r²SCAN+rVV10 run on Nb2N3 in #115 finished: magnetization M = 0.00 μB per atom
DFT-r2SCAN run on GeRu2O5 in #194 (remark: the magnetic order is undecided) finished: magnetization M = 0.25 μB per atom
r²SCAN+U run on NiGe2O5 in P-1 finished: magnetization M = 0.00 μB per atom
r²SCAN+rVV10 run on SbSiTe4 in P3 finished: magnetization M = 0.00 μB per atom
r²SCAN+rVV10 run on Ga2TiS5 in #62 finished: magnetization M = 0.00 μB per atom
DFT-r2SCAN run on Co4Ni4Pd in #139 finished: magnetization M = 1.18 μB per atom
DFT-r2SCAN run on ScZrN in R-3m (remark: the magnetic order is undecided) finished: magnetization M = 0.03 μB per atom
DFT-r2SCAN run on K2ZnSn in #63 finished: magnetization M = 0.00 μB per atom